First-principles data

- trigonal ordered In₀.₇₅Ga₀.₂₅As(11-20) surface (space group P3m1, no. 156), t_film = 10.5 Å: r²SCAN+D4 ionization potential 5.23 eV
- orthorhombic ordered Cs₀.₅Rb₀.₅Au(1 1 0) surface (space group Amm2, no. 38), t_film = 12.1 Å: N12 ionization potential 2.53 eV
- cubic Tl₂GeF₆(1 1 0) surface (space group Fm-3m, no. 225), t_film = 9.0 Å: PBEsol ionization potential 7.87 eV
- In2SSe2, As substituting for Se (site 1 of 2) in a sheet, 1 in 8: HSE06 (remark: doubtful) ionization potential 6.13 eV
- orthorhombic mercury phosphide (HgP₂) (space group Pna2₁, no. 33), (1 0 0) slab, t_film = 14.7 Å: PBEsol ionization potential 4.83 eV
- Li2TlMnBr6 (space group P-1), (100) surface, 10.4 Å film: LDA (remark: doubtful: the cells may differ in a second way, such as a distortion that only some of them made, so their differences needn't come from the stated change) ionization potential 6.15 eV
- monoclinic copper tin gallium oxide (CuSn₂GaO₄) (space group C2/m, no. 12), (1 0 0) slab, t_film = 5.6 Å: HISS ionization potential 5.72 eV
- orthorhombic potassium palladium sulfide (K₂PdS₂) (space group Cmc2₁, no. 36), (0 1 0) slab, t_film = 17.2 Å: AM05 ionization potential 2.84 eV
- In₂Sb₄Se₄Te₅, sheet: r²SCAN+SOC (remark: doubtful) ionization potential 5.24 eV
- orthorhombic tin germanide (SnGe₂) (space group Imma, no. 74), (1 1 0) slab, film thickness: 9.9 Å, termination: H: vdW-DF3-opt2 ionization potential 4.80 eV
- Rb2LiCrI6 (space group P-3m1), (10-10) surface, 20.5 Å film: HSE06 ionization potential 5.86 eV
- rhombohedral titanium selenide (Ti₂Se₃) (space group R-3c, no. 167), (10-11) slab, t_film = 10.3 Å: r2SCAN ionization potential 5.09 eV
- rhombohedral ThOI₂ (space group R3m, no. 160), sheet, 2-layer stack: rVV10 ionization potential 5.87 eV
- orthorhombic magnesium cadmium zinc telluride (MgCdZnTe₃) (space group Imm2, no. 44), (1 0 0) slab, t_film = 8.9 Å: HSEsol+SOC ionization potential 5.78 eV
- orthorhombic ZnMg₂S₂Se(1 0 0) surface (space group Cmc2₁, no. 36), t_film = 17.9 Å: HSE06 ionization potential 6.60 eV
- Hg2SeTe (space group P-4m2), (100) surface, 20.2 Å film: HSE06 ionization potential 5.33 eV
- trigonal barium thallium arsenide (BaTlAs) (space group P3m1, no. 156), (11-20) slab, t_film = 11.5 Å: HISS+SOC ionization potential 3.74 eV
- KHO (space group P21/c), (010) surface, 3.9 Å film: HSEsol ionization potential 5.24 eV
- orthorhombic scandium sulfide (Sc₂S₃) (space group Fddd, no. 70), (0 0 1) slab, t_film = 5.5 Å: LDA ionization potential 5.57 eV
- monoclinic In₂B₂PAs₃(0 1 0) surface (space group Cm, no. 8), t_film = 9.3 Å: r²SCAN+D3(BJ)-ATM ionization potential 4.49 eV
- tetragonal HgNaPS₄(1 0 0) surface (space group I-4, no. 82), t_film = 15.9 Å: HSE06 (remark: doubtful: the cells may differ in a second way, such as a distortion that only some of them made, so their differences needn't come from the stated change) ionization potential 6.20 eV
- PtN2 (space group Pa-3), (001) surface, 4.8 Å film: r2SCAN (remark: doubtful: the cell's symmetry or starting geometry may have kept it from a lower structure) ionization potential 5.07 eV
- BiSb5SeTe8 (space group Cm), sheet, 2 layers: PBEsol+D3(BJ) (remark: doubtful) ionization potential 4.80 eV
- trigonal magnesium lead tin selenide (MgPbSnSe₃) (space group P3m1, no. 156), (11-20) slab, t_film = 4.1 Å: r2SCAN ionization potential 5.25 eV